{"compound": "Ca23InPaW7O48", "space_group": "P-1", "method": "r²SCANh", "theoretical density [g/cm^3]": 5.34, "ΔE vs. competing phases [meV/atom]": 19}
{"compound": "Sc5SnB8Sb", "space_group": "P3m1", "method": "r²SCAN+rVV10", "E_f [eV per atom]": -0.79}
{"compound": "HgZn2S3", "space_group": "Cmc2_1", "method": "HSE06+D3", "calculated band-gap energy [eV]": 2.30}
{"compound": "mitrofanovite Pt3Te4", "space_group": "R-3m", "system": "(0001) face", "method": "BEEF-vdW, on RPBE's structures", "BEEF-vdW adsorption energy of OH [eV]": 1.25, "BEEF-vdW adsorption energy of OOH [eV]": 4.38, "ΔE(*OH) − ΔE(*OOH) from DFT with BEEF-vdW [eV]": -3.13}
{"compound": "Cu6TaO8", "space_group": "I422", "system": "(100) surface", "method": "r2SCAN", "ΔE_F* (r2SCAN) [eV]": -0.23}
{"compound": "MnSn3O8", "space_group": "P2_1/c", "method": "r²SCAN+rVV10", "E_f [eV per atom]": -1.95}
{"compound": "chalcopyrite CuGaTe2", "system": "point defect H_{i}", "method": "r²SCAN+rVV10, against HSE06's band edges", "donor energy level below the bottom of the conduction band [eV]": 0.87, "E_A − E_V [eV]": 0.52, "deepest defect transition level, from the nearer of the VBM and CBM [eV]": 0.52, "formation energy of interstitial H⁺ with the Fermi level at the valence band maximum [eV]": 1.56}
{"compound": "PbGd4Se3", "space_group": "I4/mmm", "method": "r²SCAN+rVV10", "calculated band-gap energy [eV]": 0.00}
{"compound": "AcAl2", "space_group": "P6/mmm", "method": "r2SCAN", "theoretical density [g/cm^3]": 5.54, "ΔE vs. competing phases [meV/atom]": -51, "cohesion energy [eV per atom]": 4.04, "density of states at the Fermi level [per eV per atom]": 0.53}
{"compound": "LiCuMgSnS4", "space_group": "I-4", "method": "HSE06", "calculated band-gap energy [eV]": 2.48}
{"compound": "TiGeSe3", "space_group": "Fddd", "system": "(101) surface", "method": "r²SCAN+rVV10", "γ_surf [J m⁻²]": 0.34}
{"compound": "ordered Hf0.25Zr0.75SnO3", "space_group": "P1", "method": "r2SCAN", "bulk modulus K [GPa]": 63}
{"compound": "Ba4P2S", "space_group": "I-42d", "method": "r2SCAN", "calculated lowest direct bandgap [eV]": 1.59}
{"compound": "stannite-type Cu2CdSnTe4", "method": "r²SCAN+rVV10", "E_f [eV per atom]": -0.24}
{"compound": "ThZrBi", "space_group": "I4/mmm", "method": "PBEsol", "magnetic moment [μB per atom]": 0.00}
{"compound": "Lu2ZnGa2O7", "space_group": "P6_3mc", "method": "r2SCAN", "E_f [eV per atom]": -2.74}